Simulation summary

Sc5Ti4Pt18 [F-43m, #216]
functional: DFT-r2SCAN
D_calc: 15.12 g cm⁻³
signed distance to the hull of all other phases (positive above): 149 meV/atom
atomisation energy per atom: 6.18 eV atom⁻¹
D(EF): 0.69 per eV per atom